First-principles data

With GGA-PBE, we obtain for tetragonal Al2NiCo [P4/mmm] (ε_biax = -2.4% in the (110) plane) a mean density of states in a window of roughly ±0.2 eV centred on E_F of 0.601 states/eV per atom, an average v_F of 4.078 10⁵ m/s, a spin polarization around the Fermi energy of 6.15 %, a largest on-site spin moment of 0.131 Bohr magnetons and an E_strained − E_unstrained of 3.855 meV atom⁻¹.

As measured, unstrained PbSe (rocksalt, Fm-3m) has a smallest direct gap of 0.29 eV (300 K). Calculations on orthorhombic PbSe (lead(II) selenide) [Cmcm] (fixed PbS cell) with rVV10 (remark: doubtful) yield a theoretical minimum direct energy gap of 0.635 eV.